quartz (silica) (P3221), oxygen self-interstitial (O_i), spin state with total moment 1 μB for defect charge +1 and 0 μB for defect charge 0, metastable form of the defect at charge +1
functional: r2SCAN meta-GGA
remark: such values missed their lab check
effective phonon energy (charge +1, along the +1/0 configuration coordinate): 30 meV
relaxation energy (charge 0, from the geometry of charge +1): 1.77 eV
Huang Rhys factor (charge 0, from the geometry of charge +1): 40
effective phonon energy (charge 0, along the +1/0 configuration coordinate): 38 meV
emission width at 0 K (electron capture at charge +1): 0.75 eV

baddeleyite-type hafnium oxide, lanthanum-for-hafnium substitution (La_Hf), net magnetization 1 μB (q = 0), 0 μB (q = -1)
functional: r2SCAN meta-GGA
remark: such values missed their lab check
effective phonon energy (charge 0, along the 0/-1 configuration coordinate): 21 meV
relaxation energy (charge -1, from the geometry of charge 0): 1.20 eV
Huang Rhys factor (charge -1, from the geometry of charge 0): 37
effective phonon energy (charge -1, along the 0/-1 configuration coordinate): 27 meV
emission width at 0 K (electron capture at charge 0): 0.56 eV

InGaZnO4 (IGZO) (P2/m), manganese-for-gallium substitution (Mn_Ga), cation-ordered structure, total magnetic moment 2 μB for q = +2 and 3 μB for q = +1
functional: r2SCAN meta-GGA
remark: one charge would lose its carrier to a band; such values missed their lab check
effective phonon energy (charge +2, along the +2/+1 configuration coordinate): 31 meV
relaxation energy (charge +1, from the geometry of charge +2): 1.03 eV
Huang Rhys factor (charge +1, from the geometry of charge +2): 27
effective phonon energy (charge +1, along the +2/+1 configuration coordinate): 33 meV
emission width at 0 K (electron capture at charge +2): 0.51 eV

β-silicon nitride (P63/m), scandium-for-silicon substitution (Sc_Si), net magnetization 1 μB (q = 0), 0 μB (q = -1)
functional: HSE06 hybrid DFT
remark: such values missed their lab check
effective phonon energy (charge 0, along the 0/-1 configuration coordinate): 57 meV
relaxation energy (charge -1, from the geometry of charge 0): 0.83 eV
Huang Rhys factor (charge -1, from the geometry of charge 0): 11
effective phonon energy (charge -1, along the 0/-1 configuration coordinate): 67 meV
emission width at 0 K (electron capture at charge 0): 0.63 eV

A-type lanthanum oxide, lanthanum vacancy (V_La), net magnetization 1 μB (q = -2), 0 μB (q = -3)
functional: r2SCAN meta-GGA
remark: one charge is never the lowest (negative U); such values missed their lab check
effective phonon energy (charge -2, along the -2/-3 configuration coordinate): 19 meV
relaxation energy (charge -3, from the geometry of charge -2): 1.22 eV
Huang Rhys factor (charge -3, from the geometry of charge -2): 42
effective phonon energy (charge -3, along the -2/-3 configuration coordinate): 24 meV
emission width at 0 K (electron capture at charge -2): 0.53 eV